Calculated properties

According to HSE06, a tantalum–lanthanum defect pair (Ta(Zr)–La(Zr)) in baddeleyite (ZrO2) (charge -1, spin 1/2, about C1 symmetry, nucleus: Ta with 7 O at 1.99 to 2.25 Å, part of the defect and with the most spin) (remark: transition-metal guests' couplings missed their lab check; much of the isotropic part may be the PAW potential's error; the PAW potential made test molecules' isotropic parts too large; the orbital term is left out, and may be large; the isotropic part lacks core polarization; in a test radical the isotropic part was over 25% off the all-electron value) has a principal ¹⁸¹Ta hyperfine value (smallest in size) of -319 MHz, a principal ¹⁸¹Ta hyperfine value (middle in size) of -421 MHz and a principal ¹⁸¹Ta hyperfine value (largest in size) of -566 MHz.